When Be₂SrP₂ [P3̄m1] is calculated with r2SCAN+rVV10, the magnetic moment is 0.00 μB per atom.
When Ga₆Te₅Se [P6̄2m] is calculated with r2SCAN+rVV10, the density is 5.36 g/cm³, the energy above competing phases is 10 meV/atom and the cohesive energy is 3.23 eV/atom.
We ran a learned potential, on slabs that it relaxed and DFT didn't on Sn₁₂IrCa₄ [Im3̄m] (face: (1 0 0)) and found that its mean surface energy of the equilibrium shape, from slabs that a learned potential relaxed and DFT didn't is 0.63 J/m², its share of the equilibrium shape on its main form of face, from slabs that a learned potential relaxed and DFT didn't is 45 %, its flatness of the equilibrium shape, from slabs that a learned potential relaxed and DFT didn't is 1, its elongation of the equilibrium shape, from slabs that a learned potential relaxed and DFT didn't is 1, its sphericity of the equilibrium shape, from slabs that a learned potential relaxed and DFT didn't is 0.98 and its share of the equilibrium shape on {100}, from slabs that a learned potential relaxed and DFT didn't is 20 %.
We ran HSE06 on SiAs₂Te₄ [P4₂/m] and found that its calculated band gap is 1.30 eV.